[r²SCAN] am-InGaZnO4, In atom (neighbours O at 2.01, 2.11, 2.16 and 2.30 Å; H at 1.75 Å; nearest metal Ga at 3.01 Å; 1.75 Å from the defect) at an O vacancy holding one H (charge -1; as H on metal; the missing O was bonded to 3 In and 1 Zn; nearest metals Zn at 1.6 Å, In at 2.0 Å, In at 2.3 Å, In at 2.5 Å and Ga at 3.6 Å) (remark: such values missed their lab check, which had only other elements; a learned potential made the glass; metals trap two of the electrons, and in HSE06 such forms are almost never as stable as charge +1): quadrupole coupling C_Q of ¹¹⁵In = -279 MHz, field-gradient asymmetry η = 0.42